[r2SCAN] UPd₂Al₃ in P6/mmm (remark: metallic, and in good metals electrons carry most of the heat): longitudinal sound velocity = 5.19 km/s, S-wave velocity V_S = 2.98 km/s, Debye-averaged speed of sound = 3.31 km/s, Debye characteristic temperature = 378 K, minimum lattice thermal conductivity = 0.91 W/mK